{"formula": "gray arsenic", "sg": "R-3m", "case": "(11-20)-oriented surface, 17.1 Å thick", "experiment": "As (R-3m): work function 4.79 eV (photoelectric)", "xc": "DFT-HSE06", "work function [eV]": 4.88}
{"formula": "wurtzite InN", "sg": "P63mc", "case": "(11-20) surface, 9.0 Å film", "xc": "DFT-PBE", "mean distance to the nearest neighbour [Å]": 2.139, "distance between the film's outermost nuclei [Å]": 7.246, "shortest distance between two atoms [Å]": 2.083}
{"formula": "WSSe", "sg": "P-3m1", "case": "two-dimensional structure, 4-layer stack", "xc": "vdW-DF-cx", "ionization energy [eV]": 5.29}
{"formula": "sodium hexafluoroarsenate", "case": "slab model of the (001) surface, ca. 8 Å thick, in the ordered crystal's own setting, outermost F sites occupied by H", "xc": "DFT-PBEsol", "ionization energy [eV]": 8.13}